Calculated properties

Ta₃Ru₅B₂ [P4/mbm, tetragonal], temperature: 1600
functional: PET-MAD, by classical dynamics
linear thermal expansivity α averaged over 300–1600 K in MD with a foundation potential: 7.6 ppm/°C